Task: estimate the DFT-r2SCAN result for Ti₃C₂Bi (space group P6₃/mmc, #194).
Answer: volume 14 Å^3/atom

Task: estimate the r2SCAN+rVV10 result for Cs₄AgI₃ (space group P4/mmm, #123).
Answer: volume 46 Å^3/atom

Task: estimate the DFT-HSE06 result for Cs₆Tl₂YTe₄F₂₃ (space group P2/m, #10).
Answer: calculated energy band gap 3.1 eV

Task: estimate the DFT-r2SCAN result for the (1 0 0) facet of RhSn₂ (space group I4/mcm, #140).
Answer: surface energy per unit area 0.9 J/m^2

Q: What does DFT-r2SCAN give for AcAgO2 (space group R-3m)?
A: The total magnetic moment per atom is 0.0 Bohr magnetons per atom.

Q: What does DFT-r2SCAN give for the (1 0 1̄) facet of Rb₃₂AcTi₇O₃₁F (space group P1, #1)?
A: The surface energy per unit area is 0.4 J/m^2.

Task: estimate the DFT-PBEsol result for BaThW4Si4C2 (space group P4/mmm).
Answer: shear modulus 114 GPa and modulus of elasticity in tension 280 GPa

Q: What does DFT-r2SCAN give for HfZr3N (space group Pmn21)?
A: The total magnetic moment per atom is 0.0 Bohr magnetons per atom.

Q: What does DFT-r2SCAN give for Hf₂B₂O₇ (space group P1̄, #2)?
A: The shear modulus is 104 GPa and the modulus of elasticity in tension is 274 GPa.

Q: What does DFT-r2SCAN give for GdAg8Hg15CdGa7S32 (space group P1)?
A: The calculated energy band gap is 0.6 eV.

Q: What does DFT-r2SCAN give for Zr₅In₇Ga₅Sn₃ (space group Cccm, #66)?
A: The volume is 21 Å^3/atom.

Task: estimate the DFT-r2SCAN result for K₄LiCuAs₂ (space group C2/m, #12).
Answer: total magnetic moment per atom 0.0 Bohr magnetons per atom

Task: estimate the DFT-HSE06 result for Ba₁₆Hf₈S₃₅ (space group P1, #1).
Answer: calculated energy band gap 0.7 eV

Q: What does RPBE give for the (0 0 1) facet of ditantalum boride (Ta₂B) (space group I4/mcm, #140)?
A: The H adsorption energy (RPBE) is -0.95 eV.

Task: estimate the PET-MAD corrected by r2SCAN+rVV10, by classical dynamics result for AgTaMoS₄ (space group P2/m, #10) (remark: an upper limit).
Answer: base-10 logarithm of the tracer self-diffusion coefficient of silver at 600 K with no defects introduced (value or upper bound) -8.14 log₁₀ of cm²/s

Q: What does r2SCAN+rVV10 give for barium hexathiodiphosphate(IV) (Ba₂P₂S₆) (space group P3̄m1, #164)?
A: The total magnetic moment per atom is 0.0 Bohr magnetons per atom.